DFT results

AuNi₂Y₃ [P4/mmm] by DFT (r2SCAN) => D(E_F) 0.67 per eV per atom
CaYPd2 [P4/mmm] by DFT (r2SCAN) => ε_2^inter(3 eV) 5.4, ε_2^inter(5 eV) 7.1
PdCs₂F₆ [Fm3̄m] by DFT (r2SCAN) => first-neighbor distance r(Pd–F) 1.92 angstrom, first-neighbor distance r(Cs–F) 3.20 angstrom
La2RuPdC [P4/mmm] by DFT (r2SCAN) => volume per atom 21.7 Å³/atom